Calculated properties

According to DD-RSH-CAM, C on Ga's site in CuAu-ordered GaAlAs2 in P-4m2 (an ordered alloy) (remark: this method missed its lab check) has a transition level above valence band (+1/0) of 1.27 eV, a transition level below conduction band (+1/0) of 0.76 eV, a transition level above valence band (0/-1) of 1.67 eV and a transition level below conduction band (0/-1) of 0.37 eV.
At the DD-r²SCAN level, interstitial Au in monoclinic HfO2 in P21/c (net spin 0 μB at charge +3 and 1 μB at charge +2) (remark: one charge is never the lowest (negative U)) shows a transition level above valence band (+3/+2) of 2.54 eV and a transition level below conduction band (+3/+2) of 4.04 eV.
According to DD-r²SCAN, substitutional niobium (NbC) in diamond (C) (lowest formation energy configuration for each q) has a transition level above valence band (0/-1) of 3.75 eV, a pressure coefficient of the transition level's height above the valence band (0/-1) of 2 meV/GPa and a pressure coefficient of the transition level's depth below the conduction band (0/-1) of 4 meV/GPa.
At the HISS level, a carbon interstitial defect (Cᵢ) in α-Al₂O₃ (total magnetic moment 1 μB for q = +1 and 0 μB for q = 0, metastable configuration at q = 0) (remark: one charge is never the lowest (negative U); this method missed its lab check) shows a transition level above valence band (+1/0) of 4.95 eV and a transition level below conduction band (+1/0) of 4.49 eV.
At the r²SCAN with HSE06 band edges level, a titanium interstitial defect (Tiᵢ) in anosovite-type Ta₃N₅ (remark: a lower state may be missing; less sure for a partly filled d or f shell; a charge may not be stable) shows a transition level above valence band (+1/0) of 2.18 eV and a transition level below conduction band (+1/0) of 0.09 eV.
According to DD-RSH-CAM, an aluminum interstitial defect (Alᵢ) in β-Si₃N₄ in No. 176 (remark: a lower state may be missing; a charge may not be stable; the carriers may be the host's own; this method missed its lab check) has a transition level above valence band (-3/-4) of 6.13 eV and a transition level below conduction band (-3/-4) of 0.75 eV.
At the r²SCAN with HSE06 band edges level, a hydrogen interstitial defect (Hᵢ) in cuprite Cu₂O (remark: spin-orbit coupling matters here, and is left out; the carriers probably lie mostly on the host's atoms) shows a transition level above valence band (+1/0) of 0.89 eV, a transition level below conduction band (+1/0) of 1.15 eV, a transition level above valence band (0/-1) of 1.65 eV and a transition level below conduction band (0/-1) of 0.38 eV.
At the rev-vdW-DF2 level, Cr substitution at W paired with a neighbouring H adatom, free-standing 2D 2H-WSe₂ (remark: the same atoms are lower as another defect; such values missed their lab check) shows a transition level above valence band (-1/-2) of 2.37 eV, a transition level below conduction band (-1/-2) of -0.77 eV and a transition level relative to the vacuum level (-1/-2) of -2.94 eV.
According to r2SCAN meta-GGA, W on In's site in InGaZnO4 in P2/m (with its cations ordered, in its lowest form at each charge) (remark: not checked against measurements) has a transition level above valence band (+2/+1) of 1.79 eV, a pressure coefficient of the transition level's height above the valence band (+2/+1) of -20 meV/GPa and a pressure coefficient of the transition level's depth below the conduction band (+2/+1) of 39 meV/GPa.
At the DD-RSH-CAM level, interstitial N in alpha-GeSe in Pnma (remark: a lower state may be missing; this method missed its lab check) shows a transition level above valence band (+1/-1) of 0.20 eV and a transition level below conduction band (+1/-1) of 1.09 eV.
According to HSE06 hybrid DFT, Al on Y's site next to interstitial H in cubic Y2O3 in Ia-3 (in its lowest form at each charge) (remark: the pair may not be bound; not checked against measurements) has a transition level above valence band (+1/-1) of 3.81 eV, a pressure coefficient of the transition level's height above the valence band (+1/-1) of -13 meV/GPa and a pressure coefficient of the transition level's depth below the conduction band (+1/-1) of 42 meV/GPa.
At the r2SCAN meta-GGA level, Cd on Si's site in 4H-SiC in P63mc (on the hexagonal site of Si, net spin 1 μB at charge -1 and 0 μB at charge -2) (remark: this method missed its lab check) shows a transition level above valence band (-1/-2) of 1.15 eV and a transition level below conduction band (-1/-2) of 1.46 eV.
According to HSE06 hybrid DFT, an adatom of Mo on free-standing monolayer MoS2 (2H) under 2% biaxial compression (remark: the same atoms are lower as another defect; such values missed their lab check) has a transition level above valence band (+1/0) of 1.47 eV, a transition level below conduction band (+1/0) of 1.03 eV and a transition level relative to the vacuum level (+1/0) of -4.81 eV.
According to r²SCAN with HSE06 band edges, Si on Y's site in YAG (Y3Al5O12) in Ia-3d (remark: a charge may not be stable; the host's gap may be too narrow; this method missed its lab check) has a transition level above valence band (+1/0) of 4.56 eV, a transition level below conduction band (+1/0) of 1.70 eV, a transition level above valence band (0/-1) of 4.74 eV and a transition level below conduction band (0/-1) of 1.51 eV.
At the r²SCAN+rVV10 + spin-orbit coupling level, Ti adatom on free-standing monolayer InSe (remark: such values missed their lab check) shows a transition level above valence band (+2/+1) of 0.14 eV, a transition level below conduction band (+2/+1) of 1.90 eV, a transition level relative to the vacuum level (+2/+1) of -6.10 eV, a transition level above valence band (+1/0) of 0.93 eV, a transition level below conduction band (+1/0) of 1.12 eV and a transition level relative to the vacuum level (+1/0) of -5.31 eV.
According to DD-r²SCAN, a phosphorus vacancy defect (VP) in cubic InP in No. 216 (lowest formation energy configuration for each q) has a transition level above valence band (+3/+1) of 0.19 eV, a pressure coefficient of the transition level's height above the valence band (+3/+1) of -113 meV/GPa and a pressure coefficient of the transition level's depth below the conduction band (+3/+1) of 201 meV/GPa.
According to r2SCAN meta-GGA, substitutional indium next to substitutional boron (InSi–BSi) in c-Si (lowest formation energy configuration for each q) (remark: the pair may not be bound) has a transition level above valence band (-1/-2) of 0.47 eV, a pressure coefficient of the transition level's height above the valence band (-1/-2) of -6 meV/GPa and a pressure coefficient of the transition level's depth below the conduction band (-1/-2) of -12 meV/GPa.
At the HSE06 hybrid DFT level, a substitutional antimony impurity at the hafnium site (SbHf) in monoclinic ZrHfO₄ in No. 4 (alloy with ordered site occupancies) (remark: the host's gap may be too narrow; this method missed its lab check) shows a transition level above valence band (+1/-1) of 3.26 eV and a transition level below conduction band (+1/-1) of 2.48 eV.
At the r²SCAN with HSE06 band edges level, a substitutional ruthenium impurity at the zinc site (RuZn) in cubic ZnSe (remark: less sure for a partly filled d or f shell; the host's gap may be too narrow) shows a transition level above valence band (+2/+1) of 0.49 eV, a transition level below conduction band (+2/+1) of 1.93 eV, a transition level above valence band (+1/0) of 1.12 eV, a transition level below conduction band (+1/0) of 1.30 eV, a transition level above valence band (0/-1) of 1.74 eV and a transition level below conduction band (0/-1) of 0.68 eV.
According to HSE06 on r²SCAN geometries, an extra Ca atom in organosilicate glass (SiCOH) with one methyl group to each Si (mean over cells' lowest sites) (remark: not checked against measurements; the glass is a bond-switching model) has a transition level above valence band (+2/0) of 4.04 eV.
At the r²SCAN with HSE06 band edges level, a boron interstitial defect (Bᵢ) in sinoite (Si₂ON₂) (remark: a lower state may be missing; an unsure finite-size correction; the host's gap may be too narrow) shows a transition level above valence band (+3/+2) of 1.28 eV and a transition level below conduction band (+3/+2) of 5.34 eV.
At the HSE06 hybrid DFT level, isolated indium adatom on an unsupported 2H-MoTe₂ monolayer (remark: the defect holds the carrier little better than the perfect sheet does; a charge is only barely stable; such values missed their lab check) shows a transition level above valence band (0/-1) of 1.50 eV, a transition level below conduction band (0/-1) of 0.07 eV and a transition level relative to the vacuum level (0/-1) of -3.71 eV.
At the r²SCAN with HSE06 band edges level, a substitutional oxygen impurity at the fluorine site (OF) in rhombohedral AlF₃ (remark: the host's gap may be too narrow; this method missed its lab check) shows a transition level above valence band (+1/0) of 1.90 eV, a transition level below conduction band (+1/0) of 8.62 eV, a transition level above valence band (0/-1) of 5.23 eV and a transition level below conduction band (0/-1) of 5.28 eV.
At the r²SCAN with HSE06 band edges level, a boron interstitial defect (Bᵢ) in zircon-type HfSiO₄ (remark: a lower state may be missing; a charge may not be stable; the host's gap may be too narrow) shows a transition level above valence band (-1/-2) of 5.82 eV, a transition level below conduction band (-1/-2) of 1.43 eV, a transition level above valence band (-2/-3) of 5.86 eV and a transition level below conduction band (-2/-3) of 1.38 eV.